crystal	system	observed	method	remark	hole mass (harmonic mean over directions) [m_e]
indium phosphide	(001) biaxial strain, ε = +1.5%	unstrained InP (F-43m): hole mass 0.42 m_e (density-of-states)	LDA	doubtful: the gap is so narrow that the bands may be inverted	0.062